LDA run on tetragonal Ti₂CSe₂ (I4/mmm, tetragonal), under 6 GPa (remark: doubtful) finished: density of states within about 0.2 eV of the Fermi level = 0.414 states/eV per atom
PBE run on rhombohedral HfMoCN (R3m, rhombohedral) finished: density of states within about 0.2 eV of the Fermi level = 0.393 states/eV per atom, mean Fermi velocity = 5.120 10⁵ m/s
revPBE run on cubic Y₃GaC (Pm3̄m, cubic) (remark: doubtful) finished: density of states within about 0.2 eV of the Fermi level = 0.201 states/eV per atom
SCAN run on cubic yttrium monoselenide (Fm3̄m, cubic), using the YS cell parameters finished: density of states within about 0.2 eV of the Fermi level = 0.419 states/eV per atom, mean Fermi velocity = 9.789 10⁵ m/s
PBEsol run on NiGe (P63/mmc) finished: density of states within about 0.2 eV of the Fermi level = 0.476 states/eV per atom, mean Fermi velocity = 6.805 10⁵ m/s, energy relative to the Pnma structure = 39.46 meV/atom
LDA run on Ti2GaAl (Pmmm), +1% biaxial strain in the (001) plane finished: density of states within about 0.2 eV of the Fermi level = 0.859 states/eV per atom
r²SCAN run on WSi2 (P4/mmm) finished: density of states within about 0.2 eV of the Fermi level = 0.489 states/eV per atom
rev-vdW-DF2 run on monoclinic Li₄Mg (C2/m, monoclinic), (001)-plane biaxial strain: +1.5% finished: density of states within about 0.2 eV of the Fermi level = 0.484 states/eV per atom, energy relative to the unstrained cell = 0.974 meV/atom, mean in-plane stress, positive in tension = 0.536 GPa